Computed values

bilayer of H-WSeTe (Te-W-Se from the bottom) on H-WSeTe (Se-W-Te from the bottom) in AbA BcB stacking, registry given bottom first, anions in caps
functional: optB86b-vdW
remark: not checked against measurements
valence band maximum relative to the vacuum above: -5.452 eV
conduction band minimum relative to the vacuum above: -4.208 eV

AbC AcB-stacked antiparallel heterobilayer of MgBr2 on SnSe2, registry given bottom first, anions in caps, strained to a shared lattice constant a
functional: HSE06 on r2SCAN+rVV10 geometries
remark: not checked against measurements
valence band maximum relative to the vacuum above (at 0.25 of the way from Γ to M): -6.452 eV
share of the valence band maximum on layer 1 from the bottom: 100 %
share of the valence band maximum on layer 2 from the bottom: 0.00 %
conduction band minimum relative to the vacuum above (at M): -4.965 eV
share of the conduction band minimum on layer 1 from the bottom: 99 %
share of the conduction band minimum on layer 2 from the bottom: 1 %

a bilayer of ZrSSe (Se-Zr-S from the bottom) on ZrSSe (S-Zr-Se from the bottom) in AbC BcA stacking, sites lettered from the bottom, anions in capitals
functional: DFT (LDA)
remark: not checked against measurements
valence band maximum relative to the vacuum above: -5.831 eV
conduction band minimum relative to the vacuum above: -5.486 eV

van der Waals heterostructure of monolayer SnS2 on polar monolayer Al2Se3 (α-In2Se3 structure), (1×1)/(1×1) cell, lattice mismatch taken up by the polar layer, its dipole and fourfold-coordinated side facing SnS2
functional: HSE06 on r2SCAN+rVV10 geometries
remark: not checked against measurements; rough, as the gap is nearly or fully closed
valence band maximum relative to the vacuum above (at 0.17 of the way from Γ to M): -4.925 eV
share of the valence band maximum on layer 1 from the bottom: 100 %
share of the valence band maximum on layer 2 from the bottom: 0.00 %
conduction band minimum relative to the vacuum above (at M): -4.938 eV
share of the conduction band minimum on layer 1 from the bottom: 2 %
share of the conduction band minimum on layer 2 from the bottom: 98 %

a bilayer of WSiGeN4 (N-Ge-N-W-N-Si-N from the bottom) on WSi2N4 in AbBcBbA CaAbAaC stacking, sites lettered from the bottom, anions in capitals, strained to a common lattice
functional: HSE06 on r2SCAN+rVV10 geometries
remark: not checked against measurements
valence band maximum relative to the vacuum above (at Γ): -4.982 eV
share of the valence band maximum on layer 1 from the bottom: 98 %
share of the valence band maximum on layer 2 from the bottom: 2 %
conduction band minimum relative to the vacuum above (at K): -2.976 eV
share of the conduction band minimum on layer 1 from the bottom: 0.00 %
share of the conduction band minimum on layer 2 from the bottom: 100 %

a bilayer of PtSSe (Se-Pt-S from the bottom) on PtS2 in AbC AcB stacking, sites lettered from the bottom, anions in capitals, strained to a common lattice
functional: HSE06 on r2SCAN+rVV10 geometries
remark: not checked against measurements
valence band maximum relative to the vacuum above (at 0.23 of the way from Γ to K): -6.786 eV
share of the valence band maximum on layer 1 from the bottom: 37 %
share of the valence band maximum on layer 2 from the bottom: 63 %
conduction band minimum relative to the vacuum above (at 0.50 of the way from Γ to M): -5.052 eV
share of the conduction band minimum on layer 1 from the bottom: 78 %
share of the conduction band minimum on layer 2 from the bottom: 22 %

monolayer Al2SSe2 in the α-In2Se3 structure with atomic sequence S–Al–Se–Al–Se from bottom to top, polar starting point (bottom metal in tetrahedra, top metal in octahedra), relaxed
functional: DFT (r2SCAN)
remark: not checked against measurements; another form is lower than the polar one
valence band maximum relative to the vacuum above: -6.701 eV
conduction band minimum relative to the vacuum above: -5.077 eV

Janus monolayer Si2STe of SnS type with Si–S in the top sublayer and Si–Te in the bottom sublayer, energy-minimized from a polar starting model
functional: DFT (LDA)
remark: not checked against measurements; another form is lower than the polar one
valence band maximum relative to the vacuum above: -4.236 eV
conduction band minimum relative to the vacuum above: -3.860 eV

an SnS-type monolayer of Si2SeTe (Si and Se above, Si and Te below), relaxed from a polar start
functional: PBEsol with spin-orbit coupling
remark: not checked against measurements; rough, as the gap is nearly or fully closed; another form is lower than the polar one
valence band maximum relative to the vacuum above (at 0.75 of the way from Γ to X): -3.822 eV
conduction band minimum relative to the vacuum above (at 0.15 of the way from X to S): -3.679 eV

bilayer of GaSe-type GaInS2 (S-Ga-In-S from the bottom) on GaSe-type GaInS2 (S-In-Ga-S from the bottom) in AbbA CbbC stacking, registry given bottom first, anions in caps
functional: rev-vdW-DF2 with spin-orbit coupling
remark: not checked against measurements
valence band maximum relative to the vacuum above (at 0.17 of the way from Γ to M): -6.419 eV
share of the valence band maximum on layer 1 from the bottom: 50 %
share of the valence band maximum on layer 2 from the bottom: 50 %
conduction band minimum relative to the vacuum above (at Γ): -5.027 eV
share of the conduction band minimum on layer 1 from the bottom: 50 %
share of the conduction band minimum on layer 2 from the bottom: 50 %

parallel (P) GaSe-type AlSe on PtSe2, stacked AbC AbbA from bottom to top, registry given bottom first, anions in caps, strained to a shared lattice constant a
functional: DFT (LDA)
remark: not checked against measurements
valence band maximum relative to the vacuum above: -5.290 eV
conduction band minimum relative to the vacuum above: -4.201 eV

bilayer with ZrS2 below and ZrSSe above, AbC BaC stacking, ZrSSe layered S-Zr-Se from the bottom, registry given bottom first, anions in caps, strained to a shared lattice constant a
functional: rev-vdW-DF2
remark: not checked against measurements
valence band maximum relative to the vacuum above: -5.953 eV
conduction band minimum relative to the vacuum above: -5.504 eV

a bilayer of HfSSe (S-Hf-Se from the bottom) on HfSSe (Se-Hf-S from the bottom) in AcB CbA stacking, sites lettered from the bottom, anions in capitals
functional: rev-vdW-DF2
remark: not checked against measurements
valence band maximum relative to the vacuum above: -5.892 eV
conduction band minimum relative to the vacuum above: -5.361 eV

CdI2-type bilayer CaBr2, parallel layers, stacking AbC BcA, registry given bottom first, anions in caps
functional: optB86b-vdW
remark: not checked against measurements
valence band maximum relative to the vacuum above: -7.547 eV
conduction band minimum relative to the vacuum above: -2.866 eV

AlInSe2Te monolayer (α-In2Se3 type, Se-Al-Te-In-Se bottom to top), polar starting point (bottom metal in tetrahedra, top metal in octahedra), relaxed
functional: HSE06 on r2SCAN+rVV10 geometries
remark: not checked against measurements; another form is lower than the polar one
valence band maximum relative to the vacuum above (at Γ): -5.802 eV
conduction band minimum relative to the vacuum above (at Γ): -5.233 eV

bilayer with ZrS2 below and HfSSe above, AbC BaC stacking, HfSSe layered S-Hf-Se from the bottom, registry given bottom first, anions in caps, strained to a shared lattice constant a
functional: DFT (LDA)
remark: not checked against measurements
valence band maximum relative to the vacuum above: -5.819 eV
conduction band minimum relative to the vacuum above: -5.616 eV